Computed values

Calculations on an In atom (neighbours O at 2.17, 2.20, 2.21, 2.28 and 2.32 Å; H at 1.79 Å; nearest metal Zn at 2.93 Å; 1.79 Å from the defect) at interstitial H (charge -1; as H on metal; nearest metals In at 1.8 Å, Zn at 2.0 Å, In at 2.8 Å, In at 2.9 Å and Ga at 2.9 Å) in amorphous In-Ga-Zn oxide (In:Ga:Zn = 2:1:1) with LAK on r²SCAN geometries (remark: such values missed their lab check, which had only other elements; a learned potential made the glass; usually not the lowest form at this charge) yield a quadrupole coupling constant C_Q of ¹¹⁵In of -247 MHz and a η (EFG) of 0.59.